Simulation summary

hydroxylated (101) face of α-cristobalite SiO2 with 4.9 OH nm⁻² present as single silanols, band of the Si-O stretch of O bonded to Mo and Si (one mode per cell) at the reacting site after the step O-H* + Mo(NtBu)2(NMe2)2 → O-Mo(NtBu)2(NMe2)* + HNMe2, in-plane cell area of 1.6 nm² by DFT-PBEsol (remark: the product may have lower forms) => mean length of the stretching bonds 1.607 Å
H-covered Si(001)-2×1, band of the Ge-H stretch of GeH bonded to three Si (one mode per cell) at the reacting site before the step BH3(g) + H* → BH2* + H2(g) (at a surface Ge atom next to Si), 2.4 nm² cell by r2SCAN+rVV10 => mean length of the stretching bonds 1.539 Å, Cartesian force constant between the bond's two atoms (along the bond) 15.1 eV/Å²